Computed values

| Crystal | Case | Theory | Remark | Maxwellian EII rate coefficient at kT_e = 2 eV [m³/s] | Maxwellian EII rate coefficient at kT_e = 3 eV [m³/s] | Maxwellian EII rate coefficient at kT_e = 5 eV [m³/s] | Maxwellian EII rate coefficient at kT_e = 10 eV [m³/s] |
|---|---|---|---|---|---|---|---|
| gaseous Hf(NMe2)3(O2CH) | name: tris(dimethylamido)(formato)hafnium | binary-encounter-Bethe (BEB) theory on G0W0 levels//ωB97X-D3(BJ) | not checked against measurements | 1.3e-15 | 8.8e-15 | 5.1e-14 | 2.5e-13 |
| gaseous CaI | name: calcium monoiodide | binary-encounter-Bethe (BEB) theory on G0W0 levels//ωB97X-D3(BJ) | not checked against measurements | 2.7e-15 | 1.2e-14 | 4.3e-14 | 1.4e-13 |
| gaseous Si(vinyl) | name: vinylsilicon | binary-encounter-Bethe (BEB) theory on G0W0 levels//ωB97X-D3(BJ) | not checked against measurements | 8.6e-16 | 4.6e-15 | 2.1e-14 | 8.5e-14 |
| gaseous WH2F2 | name: difluorodihydridotungsten | binary-encounter-Bethe (BEB) theory on G0W0 levels//ωB97X-D3(BJ) | not checked against measurements; a ground state's spin is unsure | 2.2e-16 | 1.6e-15 | 1e-14 | 5.4e-14 |
| gaseous GaMe(NH2) | name: amido(methyl)gallium | binary-encounter-Bethe (BEB) theory on G0W0 levels//ωB97X-D3(BJ) | not checked against measurements | 5.4e-16 | 3.2e-15 | 1.7e-14 | 7.4e-14 |
| gaseous Ni(OH)(acac) | name: (acetylacetonato)(hydroxo)nickel | binary-encounter-Bethe (BEB) theory on G0W0 levels//ωB97X-D3(BJ) | not checked against measurements | 4.2e-16 | 3.4e-15 | 2.3e-14 | 1.2e-13 |
| gaseous FeCpH(CO)2 | name: dicarbonyl(cyclopentadienyl)hydridoiron | binary-encounter-Bethe (BEB) theory on G0W0 levels//ωB97X-D3(BJ) | not checked against measurements | 6.4e-16 | 4.4e-15 | 2.7e-14 | 1.4e-13 |
| gaseous CF3CHFCHF2 | name: 1,1,1,2,3,3-hexafluoropropane | binary-encounter-Bethe (BEB) theory on G0W0 levels//ωB97X-D3(BJ) | not checked against measurements | 2.6e-17 | 4.5e-16 | 5.4e-15 | 4.6e-14 |
| gaseous B(SH)3 | name: tris(sulfanyl)borane | binary-encounter-Bethe (BEB) theory on G0W0 levels//ωB97X-D3(BJ) | not checked against measurements | 4.6e-16 | 3.7e-15 | 2.3e-14 | 1.1e-13 |
| gaseous SiCl2(NCMe) | name: (acetonitrile)dichlorosilicon | binary-encounter-Bethe (BEB) theory on G0W0 levels//ωB97X-D3(BJ) | not checked against measurements | 7.6e-16 | 5.2e-15 | 2.9e-14 | 1.4e-13 |
| gaseous ReS3 | name: rhenium trisulfide | binary-encounter-Bethe (BEB) theory on G0W0 levels//ωB97X-D3(BJ) | not checked against measurements | 6.9e-16 | 5.2e-15 | 3.1e-14 | 1.4e-13 |
| gaseous Si(CF3)3 | name: tris(trifluoromethyl)silicon | binary-encounter-Bethe (BEB) theory on G0W0 levels//ωB97X-D3(BJ) | not checked against measurements | 7.5e-17 | 9.2e-16 | 9.2e-15 | 7.1e-14 |
| gaseous Rh(C5Me5)(C2H4) | name: (ethylene)(pentamethylcyclopentadienyl)rhodium | binary-encounter-Bethe (BEB) theory on G0W0 levels//ωB97X-D3(BJ) | not checked against measurements | 2.9e-15 | 1.5e-14 | 7.4e-14 | 3.3e-13 |
| gaseous ScH(OMe)2 | name: hydridodimethoxoscandium | binary-encounter-Bethe (BEB) theory on G0W0 levels//ωB97X-D3(BJ) | not checked against measurements | 4.4e-16 | 3.4e-15 | 2e-14 | 1e-13 |
| gaseous Ir(NH2) | name: amidoiridium | binary-encounter-Bethe (BEB) theory on G0W0 levels//ωB97X-D3(BJ) | not checked against measurements | 1e-15 | 5.7e-15 | 2.6e-14 | 1e-13 |
| gaseous MoCp(CO)3 | name: tricarbonyl(cyclopentadienyl)molybdenum | binary-encounter-Bethe (BEB) theory on G0W0 levels//ωB97X-D3(BJ) | not checked against measurements | 1.3e-15 | 7.8e-15 | 4.1e-14 | 1.9e-13 |
| gaseous RhBr4 | name: rhodium tetrabromide | binary-encounter-Bethe (BEB) theory on G0W0 levels//ωB97X-D3(BJ) | not checked against measurements | 7.7e-16 | 6.2e-15 | 3.8e-14 | 1.8e-13 |
| gaseous SiHCl2Br | name: bromodichlorosilane | binary-encounter-Bethe (BEB) theory on G0W0 levels//ωB97X-D3(BJ) | not checked against measurements | 2.4e-16 | 2.5e-15 | 1.8e-14 | 9.9e-14 |
| gaseous HfCl2(OMe)2 | name: dichlorodimethoxohafnium | binary-encounter-Bethe (BEB) theory on G0W0 levels//ωB97X-D3(BJ) | not checked against measurements | 3.6e-16 | 3.5e-15 | 2.5e-14 | 1.4e-13 |